Formula	Space group	Case	Theory	Remark	Result
atomic C on the Ti(0001) surface	-	1.9 C atoms/nm², most stable site	rev-vdW-DF2	magnetic, but relaxed without spin	height of C above the clean surface's top atoms 0.31 Å; distance from C to the nearest Ti 1.99 Å; Bader charge of C -1.79 e
reaction Ru(Me-amd)2(CO)2* → Ru(Me-amd)2(CO)* + CO* on Ru(0001) precovered with 10.1 H per nm²	-	1.59 nm² cell, Me-amd: N,N'-dimethylacetamidinate	optB88-vdW//rev-vdW-DF2	the same calculation in rev-vdW-DF2 missed its lab check on clean surfaces' barriers; the search may have missed a lower arrangement of the layer	activation barrier from the adsorbed reactant 0.43 eV; energy of the transition state relative to the gas-phase reactant -3.13 eV
CTa$_{2}$	P$\bar{3}$m1, trigonal	B bound to the Ta vacancy, boron with 1 C and 4 Ta in its coordination shell	r2SCAN+rVV10 on rescaled r2SCAN geometries	not checked against measurements	binding energy of interstitial B to the vacancy (positive if they attract, without zero-point energy) 1.48 eV; binding energy of interstitial B to the vacancy (positive if they attract, with zero-point energy from r2SCAN) 1.52 eV
tetragonal (P42/nmc) Hf0.5Zr0.5O2 with Lu on 6.25% of the cation sites and compensating vacancies on 1.56% of the O sites	-	clamped to the polar phase's (111) plane at +2% biaxial strain, in its own lowest orientation, one quasi-random Hf15Zr15Lu2O63 cell	HSE06 on r2SCAN+rVV10 geometries	not checked against measurements; the tetragonal cell is distorted, and is tetragonal only on average	highest filled level relative to the polar Pca21 film's (aligned at the anions) -0.02 eV; lowest empty level relative to the polar Pca21 film's (aligned at the anions) 0.61 eV
decomposition of adsorbed SiF$_{3}$CH$_{3}$ to adsorbed CH$_{3}$ and adsorbed SiF$_{3}$ on Si/Ti-terminated Ti$_{5}$Si$_{3}$(0001)	-	-	harmonic transition-state theory on optB88-vdW//rev-vdW-DF2	the same calculation in rev-vdW-DF2 missed its lab check on barriers; the program warned about an electronic state	log10 of the forward rate constant in s⁻¹ (200 °C) 3.2; log10 of the forward rate constant in s⁻¹ (300 °C) 4.9; log10 of the forward rate constant in s⁻¹ (400 °C) 6.1; log10 of the backward rate constant in s⁻¹ (300 °C, per site at unit coverages) -3.1; log10 of the reaction probability per collision from the gas (300 °C) -0.4
amorphous In-Zn oxide (In:Zn = 2:1)	-	Zn atom (bonded to 5 O at 1.99 to 2.20 Å), defect-free, quenched sample 7	LAK on r2SCAN geometries	such values missed their lab check; a learned potential made the glass	quadrupole coupling C_Q of ⁶⁷Zn -21.5 MHz
amorphous SiO$_{2}$ surface with OSiMe3 and OH coverages of 2.1 and 2.1 nm⁻², respectively	-	etch step (*O)3Si(OSi(CH3)3) + H2O(g) → (*O)2Si(OH)(OSi(CH3)3) + *OH (H2O breaking the Si-O back bond), Si site with initial Si-O bond lengths of 1.59, 1.61, 1.65 and 1.65 Å, cleavage of the 1.65 Å bond, 1.45 nm² surface cell	RPBE//r2SCAN+rVV10	r2SCAN+rVV10 missed its lab check on barriers; one patch of a glass that a learned potential made; one site of one small amorphous model	activation barrier (from the adsorbed state) 0.96 eV; transition-state energy (relative to the separated reactants) 0.92 eV; reverse barrier 2.13 eV
interstitial O near the a-HfO$_{2}$/a-In$_{2}$O$_{3}$ interface	-	a-In$_{2}$O$_{3}$ side, 6.8 Å from interface 1, nearest neighbors 1 In and 2 O (q = +2), 4 In (q = -2)	TASK	one site in one model; the glass itself may hold the carrier; the defect moves or rebonds away from this site; its depth differs with its charge; the same calculation in HSE06 missed its lab check	transition level above valence band of amorphous In2O3 (+2/0) 0.64 eV
Bi/Na-substituted BaTiO$_{3}$ in the perovskite structure (1 Ba-site Bi and 1 Ba-site Na per 8 f.u.)	-	T = 0 K, single domain, strain fixed at the zero-stress geometry, most favorable configuration found, SG Cm, pseudocubic a ≤ b ≤ c	r2SCAN+rVV10 with PBEsol's Born charges and ε∞	this method missed its lab check; a very soft mode makes the permittivity uncertain along one axis; functionals give different space groups; the cell is polar, so this may be a frozen ferroelectric's response; its force constants are noisier than usual	mean static permittivity 347; static permittivity along a 510; static permittivity along b 510; static permittivity along c 20.3
gaseous ZnMe(NC4H8)	-	name: methyl(pyrrolidino)zinc	CCSD(T)//ωB97X-D3(BJ)	not checked against measurements; the ion is at best metastable	adiabatic electron affinity -0.29 eV; anion vertical detachment energy 0.65 eV
amorphous-phase Ga$_{2}$O$_{3}$	-	reaction Ga-O + H2 → Ga-H + H-O of one molecule with one Ga-O bond, at a typical 1.87 Å bond making Ga–O–Ga angles of 111° and 121°, target Ga bonded to 4 O, leaving O to 3 Ga	r2SCAN+rVV10	barely checked against measurements; a learned potential made the glass; other bonds change too; probably about 0.2 eV too low, to judge by coupled cluster on molecules; the search is unsure in glasses with a metal; reducing the cations instead may be far more favourable	transition-state energy (relative to the free gas and the empty glass) 2.23 eV; activation barrier (from the molecule's lowest state beside the bond) 1.23 eV
Ge-H bond oxidation by H$_{2}$O$_{2}$ with NH$_{3}$ in aqueous solution, GeH(SiH$_{3}$)$_{2}$-H cluster model of SiGe	-	one-step oxidation mechanism, with 3 additional explicit waters, etchant as a preformed complex at 1 M	ωB97M-V/SMD//B3LYP-D4	this method missed its lab check	electronic energy of the reactant complex relative to the separated reactants -25.1 kJ/mol; electronic energy of the product complex relative to the separated reactants -382.1 kJ/mol
AlN	P63mc	Ca on Al's site at the threading screw (c-type) dislocation, Burgers vector [0001], line along [0001], lowest core structure found, one defect per 10.0 Å of line	dielectric-dependent r2SCAN hybrid on r2SCAN geometries	the same calculation in r2SCAN missed its lab check in Si	binding energy to the dislocation (positive if they attract, charge -1) 4.36 eV
IrSi	Pnma	MnP-type structure, axes b < a < c, in shear on (100) along [010], other stresses relaxed	r2SCAN	-	volume change (at 1.4% shear strain) 0.0 %; volume change (at 3.5% shear strain) 0.1 %; volume change (at 7% shear strain) 0.4 %; volume change (at 10.5% shear strain) 1.0 %; volume change (at 12.2% shear strain) 1.4 %; volume change (at 14% shear strain) 1.9 %
amorphous-phase SnO$_{2}$	-	reaction Sn-O + H2O → Sn-OH + H-O of one molecule with one Sn-O bond, single reaction site picked for a low TS: breaking bond 1.93 Å, first shell of attacked Sn 5 O, first shell of leaving O 2 Sn, angle at leaving atom 128°	r2SCAN+rVV10	a learned potential made the glass	zero-point correction to the energy of the molecule beside the bond before it reacts (relative to the free gas and the empty glass) 0.08 eV
bare TiO$_{2}$(110) in the rutile structure	-	ordered monolayer of the thiol C12H10S (R-SH → RS* + H*, R = biphenyl-4-yl, H* on a surface anion), coverage 5.23 molecules nm⁻², 2 per surface cell	rev-vdW-DF2	sensitive to the slab's thickness; not every molecule is bonded to the surface; protons moved, so the layer isn't quite the equation's product	mean number of bonds to the surface 0.5 per molecule; bond length from the molecule's S to the surface's Ti 2.49 Å